Computed values

Experiment gives unstrained SiO2 (amorphous, fused silica) a band gap of 9.0 eV (298 K). Calculations on orthorhombic tridymite (silica) (space group C222₁) (-0.8% uniaxial strain along [100]) with HSE06 hybrid DFT yield a calculated electronic band gap of 7.33 eV.

With GFN1-xTB (tight binding), we obtain for MoSSe (space group Cm) (-1.2% biaxial strain in the (100) plane) (remark: doubtful) an orientationally averaged effective hole mass (harmonic average) of 1.730 m0.

Calculations on HfO₈Si₂Zr (space group C2/m) with r2SCAN meta-GGA (remark: doubtful: it includes the strain energy of another functional's geometry) yield a heat of formation of -3.14 eV atom⁻¹.

With DFT (PBEsol), we obtain for CrNbPb (space group P6̄2m) a heat of formation of 0.57 eV atom⁻¹.

With DFT-LDA, we obtain for Ge₃Mo₂Si₅W₂ (space group Pm) (+3% uniaxial strain along [010], other dimensions held) a calculated electronic band gap of 0.00 eV.

Calculations on a nanosheet of tin monoxide (-0.8% biaxial strain in its plane) with DFT (PBE) yield a valence band maximum below the vacuum level of 5.38 eV.

Calculations on LaFeSi (space group P4/nmm) (-4.5% uniaxial strain along [001]) with SevenNet-0 (machine-learned potential) yield an energy relative to the unstrained structure of 6.067 meV atom⁻¹ and a σ (uniaxial, tension positive) of -2.179 GPa.

With r2SCAN meta-GGA, we obtain for GeSiO4 (space group I-4) a CBM effective mass of 0.54 m0.